DFT results

Pu2Se3 in Pnma / HSE06 hybrid DFT / calculated band gap 0.45 eV
RbBe₂UCl₈ in No. 148 / HSE06 hybrid DFT / calculated band gap 3.46 eV
K₂Ag₂HgCl₆ in No. 12 / HSE06 hybrid DFT / calculated band gap 3.24 eV
CdSb₂H₄F₁₆ in No. 2 / r2SCAN+rVV10 / calculated band gap 5.45 eV
RbNa2AcBr6 in R3 / HSE06 hybrid DFT / calculated band gap 5.58 eV
YMg₃P₃ in No. 194 / HSE06 hybrid DFT / calculated band gap 1.45 eV
LuCuW₂O₈ in No. 13 / HSE06 hybrid DFT / calculated band gap 2.07 eV
trirutile zinc tantalate / GW (G₀W₀@r2SCAN) / calculated band gap 4.77 eV; vs lab value: ZnTa2O6 (Pbcn): band gap 4.36 eV
LaAcH₆ in No. 166 / r2SCAN meta-GGA / calculated band gap 0.53 eV
ordered In₀.₈₇₅Al₀.₁₂₅As in No. 216 / HSE06 hybrid DFT / calculated band gap 0.70 eV
LiPaSb₂S₆ in No. 146 / HSE06 hybrid DFT / calculated band gap 2.32 eV
CuSnAsSe₃ in No. 11 / HSE06 hybrid DFT / calculated band gap 0.77 eV
Hf₂PtGe₂ in No. 12 / HSE06 hybrid DFT / calculated band gap 0.00 eV
Y₆In₅Sn in No. 71 / r2SCAN meta-GGA / calculated band gap 0.00 eV
ZnC₄N₄H₂S₆ in No. 60 / HSE06 hybrid DFT / calculated band gap 3.29 eV
NiVTe4 in P2/m / HSE06 hybrid DFT / calculated band gap 0.00 eV
TlPb₂NpBr₈ in No. 10 / HSE06 hybrid DFT / calculated band gap 3.11 eV
Li₃PdGa₃O₈ in No. 166 / HSE06 hybrid DFT / calculated band gap 3.65 eV
Na₂CdSnSe₂S₂ in No. 5 / r2SCAN+rVV10 / calculated band gap 1.87 eV
Ag₂HgGeTe₂Se₂ in No. 5 / GW (G₀W₀@HSE06) / calculated band gap 0.72 eV
Ca2InCl5 in Cmcm / r2SCAN+rVV10 / calculated band gap 3.83 eV
(H3O)Sc(H5O2)F5·2H2O in Pc / HSE06 hybrid DFT / calculated band gap 8.29 eV
Na₃Li₃Cr₂F₁₂ in No. 230 / HSE06 hybrid DFT / calculated band gap 6.02 eV
K₂SiCl₆ in No. 225 / HSE06 hybrid DFT / calculated band gap 4.30 eV
FrAgMgS2 in Cmme / HSE06 hybrid DFT / calculated band gap 3.25 eV
Ni3Rh2Ga8 in Cmmm / r2SCAN meta-GGA / calculated band gap 0.00 eV
La₃MgIn in No. 63 / r2SCAN meta-GGA / calculated band gap 0.00 eV
Na₂HgCdBr₆ in No. 146 / HSE06 hybrid DFT / calculated band gap 2.43 eV
FeZnGe in Pmmm / HSE06 hybrid DFT / calculated band gap 0.00 eV
VO₂F (vanadium dioxyfluoride) in No. 1 / HSE06 hybrid DFT / calculated band gap 3.01 eV
HgPuI₃ in No. 2 / HSE06 hybrid DFT / calculated band gap 1.64 eV
La₇CoBr₁₂ in No. 148 / HSE06 hybrid DFT / calculated band gap 0.55 eV